First-principles data

When Zn on Hf's site near the interface of amorphous HfO2 on amorphous InGaZnO4 (0.5 Å into the amorphous HfO2 from interface 2, at a site bonded to 8 O) is calculated with HISS (remark: one site in one model; involves a charge at which the stack's own anions bond to each other; not converged with the cell's size; the same calculation in HSE06 missed its lab check), the effective correlation energy U (charge -1) is -0.21 eV. We ran r²SCAN on Sb on Si's site near the interface of SiO2 on Si(001) (model 3) (z = 1.2 Å into a-SiO2 (z = 0 at interface 2), bonding neighbors: 4 O) (remark: one site in one model; includes a wider rearrangement of the stack; not converged with the cell's size; the same calculation in HSE06 missed its lab check) and found that its effective correlation energy U (charge 0) is 0.32 eV. When interstitial O near the a-HfO2/a-InGa3Zn2O8 interface (0.0 Å into a-HfO2 from interface 2, q = +2: 2 O neighbours, q = -2: 2 Hf + 1 In + 1 Zn neighbours) is calculated with TASK (remark: one site in one model; includes a wider rearrangement of the stack; the defect moves or rebonds away from this site; not converged with the cell's size; the same calculation in HSE06 missed its lab check), the effective correlation energy U (charge -1) is -0.90 eV. We ran r²SCAN on near-interfacial arsenic vacancy in the Al2O3/In0.5Ga0.5As(110) system (IF 1, upper (110) In0.5Ga0.5As face against Al2O3, depth 3.1 Å in In0.5Ga0.5As, NN: 2 Ga, 2 In) (remark: one site in one model; includes a wider rearrangement of the stack; not converged with the cell's size; the same calculation in HSE06 missed its lab check) and found that its effective correlation energy U (charge +1) is 0.45 eV, its effective correlation energy U (charge 0) is 0.53 eV, its effective correlation energy U (charge -1) is -0.02 eV and its effective correlation energy U (charge -2) is 0.22 eV. When H interstitial close to the Ge(001)/SiO2 interface (4.2 Å from interface 2 into the Ge, q = +1: bonded to 2 Ge, q = -1: bonded to 1 Ge) is calculated with TASK (remark: one site in one model; its depth differs with its charge; the same calculation in HSE06 missed its lab check), the effective correlation energy U (charge 0) is 0.03 eV. When Nb on Hf's site near the interface of monoclinic HfO2(001) on amorphous SiO2 (1.0 Å into monoclinic HfO2 from interface 2, site bonded to 7 O) is calculated with HISS (remark: one site in one model; the same calculation in HSE06 missed its lab check), the effective correlation energy U (charge 0) is 1.20 eV. We ran TASK on interstitial H near the interface of SiO2 on relaxed Si0.25Ge0.75(001) (d = 1.0 Å into a-SiO2 (interface 2), coordination 1 Ge + 1 Si for charge +1 and 1 Si for charge -1) (remark: one site in one model; its depth differs with its charge; the same calculation in HSE06 missed its lab check) and found that its effective correlation energy U (charge 0) is -0.47 eV. We ran r²SCAN on Ga vacancy near the interface of coherently strained Al0.25Ga0.75N on GaN(0001) (d = 3.6 Å from interface 1 into GaN, (0001) Ga-face of GaN abutting Al0.25Ga0.75N, NN: 4 N) (remark: one site in one model; the defect moves or rebonds away from this site; a broken-symmetry spin state; the same calculation in HSE06 missed its lab check) and found that its effective correlation energy U (charge +2) is -0.43 eV and its effective correlation energy U (charge +1) is 0.11 eV. We ran HSE06 on a Si vacancy near the interface of Al2O3 on 4H-SiC(0001) (0.8 Å into the 4H-SiC from interface 1, the Si face, (0001), of 4H-SiC against Al2O3, at a site bonded to 3 C + 1 O) (remark: one site in one model; the defect moves or rebonds away from this site; a broken-symmetry spin state; this method missed its lab check) and found that its effective correlation energy U (charge +1) is 0.38 eV. We ran HISS on a Ga vacancy near the interface of Si3N4 on polar Al0.25Ga0.75N (5.8 Å deep in Al0.25Ga0.75N, measured from interface 1 (metal-polar (0001) face of Al0.25Ga0.75N against Si3N4), 4 N neighbours) (remark: one site in one model; the defect moves or rebonds away from this site; the same calculation in HSE06 missed its lab check) and found that its effective correlation energy U (charge +3) is 1.01 eV, its effective correlation energy U (charge +2) is 0.15 eV, its effective correlation energy U (charge +1) is -0.85 eV and its effective correlation energy U (charge 0) is 1.21 eV. We ran r²SCAN on B on C's site near the interface of SiO2 on the polar faces of 4H-SiC (1.3 Å into the 4H-SiC from interface 1, the Si face, (0001), of 4H-SiC against SiO2, at a site bonded to 4 Si) (remark: one site in one model; includes a wider rearrangement of the stack; the same calculation in HSE06 missed its lab check) and found that its effective correlation energy U (charge 0) is 1.84 eV. When a Ga vacancy near the interface of SiO2 on the polar faces of GaN (0.6 Å into the GaN from interface 1, the Ga face, (0001), of GaN against SiO2, at a site bonded to 3 N + 1 O) is calculated with r²SCAN (remark: one site in one model; includes a wider rearrangement of the stack; the carrier is trapped on other atoms nearby; not converged with the cell's size; the same calculation in HSE06 missed its lab check), the effective correlation energy U (charge +2) is -0.58 eV. We ran r²SCAN+rVV10 on a molybdenum vacancy close to the a-SiO2/ML-MoS2 interface (3.1 Å from interface 1 on the monolayer MoS2 side, 6-fold S-coordinated site) (remark: one site in one model; a broken-symmetry spin state; the same calculation in HSE06 missed its lab check) and found that its effective correlation energy U (charge +1) is 0.60 eV. When Te on Si's site near the interface of pseudomorphic Si0.75Ge0.25 on Si(001) (2.0 Å into the Si from interface 1, at a site bonded to 4 Si) is calculated with r²SCAN (remark: one site in one model; the same calculation in HSE06 missed its lab check), the effective correlation energy U (charge +1) is 0.24 eV. We ran TASK on a gallium vacancy near the interface of HfO2 with the (0001) surface of GaN (d = 6.1 Å from interface 1 into GaN, (0001) Ga-face of GaN abutting HfO2, NN: 4 N) (remark: one site in one model; the defect moves or rebonds away from this site; a broken-symmetry spin state; the same calculation in HSE06 missed its lab check) and found that its effective correlation energy U (charge +2) is -0.48 eV and its effective correlation energy U (charge +1) is -0.02 eV. When O interstitial in 2:1:1 (In:Ga:Zn) amorphous In-Ga-Zn oxide (site whose q = 0 relaxed structure is a peroxide, cation distances 2.01 Å (Ga) and 2.18 Å (In) for one O, 2.20, 2.21 and 2.60 Å (all In) for the other) is calculated with HISS (remark: a learned potential made the glass; not checked against measurements, and a related check on crystals missed; a single hole may be bound too weakly; one site in one model; includes a lasting rearrangement of the glass), the effective correlation energy U is -0.77 eV. We ran HISS on Zn on Hf's site near the interface of amorphous HfO2 on amorphous InGaZn4O7 (1.0 Å into the amorphous HfO2 from interface 2, at a site bonded to 7 O) (remark: one site in one model; includes a wider rearrangement of the stack; involves a charge at which the stack's own anions bond to each other; not converged with the cell's size; the same calculation in HSE06 missed its lab check) and found that its effective correlation energy U (charge +1) is -0.42 eV. When H interstitial close to the Ge(001)/HfO2 interface (Δz = 7.0 Å into Ge from interface 1 (top (001) face, Ge against HfO2), 2 Ge bonded in the +1 state, 1 Ge in the -1 state) is calculated with TASK (remark: one site in one model; the same calculation in HSE06 missed its lab check), the effective correlation energy U (charge 0) is -0.22 eV. When interstitial O near the a-Al2O3/a-In3GaZn2O8 interface (3.6 Å into the amorphous Al2O3 from interface 1, bonded to 1 Al + 1 In + 1 O at charge +1, bonded to 3 Al at charge -2) is calculated with TASK (remark: one site in one model; not converged with the cell's size; its depth differs with its charge; the same calculation in HSE06 missed its lab check), the effective correlation energy U (charge 0) is 0.90 eV. We ran r²SCAN on interstitial H near the interface of amorphous La2O3 on amorphous SiO2 (3.5 Å into the amorphous SiO2 from interface 2, bonded to 1 O at charge +1, bonded to 1 Si at charge -1) (remark: one site in one model; includes a wider rearrangement of the stack; its depth differs with its charge; the same calculation in HSE06 missed its lab check) and found that its effective correlation energy U (charge 0) is -2.86 eV. We ran HSE06 on In on the As site near the interface of HfO2 on In-terminated InAs(001) (5.0 Å into the InAs from interface 2, the lower cation-terminated (001) face of InAs against HfO2, at a site bonded to 4 In) (remark: one site in one model; includes a wider rearrangement of the stack; this method missed its lab check) and found that its effective correlation energy U (charge +2) is 0.11 eV. When As on Si's site near the interface of SiO2 on Si3N4 (1.1 Å into the amorphous SiO2 from interface 2, at a site bonded to 1 N + 3 O) is calculated with HSE06 (remark: one site in one model; this method missed its lab check), the effective correlation energy U (charge 0) is 0.23 eV. We ran HSE06 on the oxygen vacancy near the interface between Al2O3 and As-terminated GaAs(001) (in amorphous Al2O3, 4.0 Å from interface 1, where the upper (001) face of GaAs, terminated by As, meets Al2O3, with 3 bonds to Al) (remark: one site in one model; not converged with the cell's size; a lower structure may be missing; this method missed its lab check) and found that its effective correlation energy U (charge +1) is -0.97 eV. When K interstitial close to the Si(001)/Si4O5N2 interface (0.3 Å into the Si from interface 2, bonded to 1 H + 2 N + 6 O at charge +1, bonded to 1 H + 2 N + 2 O + 2 Si at charge -1) is calculated with TASK (remark: one site in one model; includes a wider rearrangement of the stack; its depth differs with its charge; the same calculation in HSE06 missed its lab check), the effective correlation energy U (charge 0) is -2.26 eV. When V_N near the Al0.5Ga0.5N/GaN(0001) interface, with the Al0.5Ga0.5N pseudomorphic (0.9 Å inside GaN from its N-polar (000-1) interface with Al0.5Ga0.5N (interface 2), bonded to 1 Al and 3 Ga) is calculated with TASK (remark: one site in one model; the same calculation in HSE06 missed its lab check), the effective correlation energy U (charge +2) is -0.28 eV, the effective correlation energy U (charge +1) is 2.89 eV and the effective correlation energy U (charge 0) is 0.17 eV. When O interstitial close to the Si(001)/HfSiO4 interface (0.8 Å into the Si from interface 2, the lower (001) face of Si against HfSiO4, bonded to 2 Si at charge 0, bonded to 1 Hf + 1 Si at charge -2) is calculated with TASK (remark: one site in one model; includes a wider rearrangement of the stack; the defect moves or rebonds away from this site; its depth differs with its charge; the same calculation in HSE06 missed its lab check), the effective correlation energy U (charge -1) is -2.54 eV. We ran HSE06 on an O vacancy near the interface of m-ZrO2(001) on a-SiO2 (2.6 Å into monoclinic ZrO2 from interface 2, site bonded to 4 Zr) (remark: one site in one model; this method missed its lab check) and found that its effective correlation energy U (charge +1) is 0.17 eV. When a gallium vacancy near the interface of Al2SiO5 with the (0001) surface of GaN (d = 6.1 Å from interface 1 into GaN, (0001) Ga-face of GaN abutting Al2SiO5, NN: 4 N) is calculated with HISS (remark: one site in one model; the same calculation in HSE06 missed its lab check), the effective correlation energy U (charge -1) is 0.62 eV and the effective correlation energy U (charge -2) is 0.45 eV. When an ordinary Ge–Ge bond in the vicinity of the interface of nitrided GeO2 with (001) germanium (1.1 Å into the Ge from interface 2, at a site bonded to 3 Ge + 1 N) is calculated with r²SCAN (remark: one site in one model; its rebonding leaves an atom further out short of a bond; the same calculation in HSE06 missed its lab check), the effective correlation energy U (charge +1) is -1.24 eV. We ran HSE06 (relaxed in HSE06) on interstitial O in amorphous Ga2O3 (at a site where it rests at charge 0 as a peroxide ion, with O bonded to Ga at 1.95 Å, Ga at 1.97 Å, and O bonded to Ga at 1.91 Å, Ga at 2.03 Å) (remark: a learned potential made the glass; not checked against measurements, and a related check on crystals missed; one site in one model; includes a lasting rearrangement of the glass) and found that its effective correlation energy U is -0.71 eV. When self-trapped holes (a peroxide at charge +2) in amorphous In-Zn oxide (In:Zn = 5:1) (on atoms within a few Å of an O site at the VBM, initial O–In bond lengths 2.16, 2.16, 2.25 and 2.49 Å) is calculated with HSE06 (remark: a learned potential made the glass; not checked against measurements, and a related check on crystals missed; a single hole may be bound too weakly; one site in one model), the effective correlation energy U is -0.51 eV. We ran HISS on a silicon vacancy (V_Si) in the vicinity of the Si(111)-Si3N4 interface (4.6 Å into the Si from interface 1, at a site bonded to 4 Si) (remark: one site in one model; a nearby site is lower; a lower state of another sort isn't counted; not converged with the cell's size; the same calculation in HSE06 missed its lab check) and found that its effective correlation energy U (charge -1) is 0.70 eV.